Simulation summary

Task: estimate the r2SCAN+rVV10 result for an unsupported 8-cation-layer (111) slab cleaved from ferroelectric o-Hf0.5Zr0.5O2 (Pca21) (polar direction c, Hf/Zr/Hf/Zr plane sequence, each surface loses 4 O per 45 Å² cell and gains 2 F per O lost) (remark: not checked against measurements).
Answer: change from the bulk in the spacing between cation layers 7 and 8 (counted from the polarization's positive face) 14.4 %

Q: What does r2SCAN+rVV10 give for a free-standing (101) film of 8 cation layers cut from polar orthorhombic (Pca21) ZrO2 (polar axis c, with 1 × (3 O replaced by 2 N) on each face per 37 Å² cell, faces named by its polarization as cut) (remark: not checked against measurements; the film left that phase as it relaxed, and what it became depends on the search)?
A: The change from the bulk in the spacing between cation layers 7 and 8 (counted from the polarization's positive face) is -18.7 %.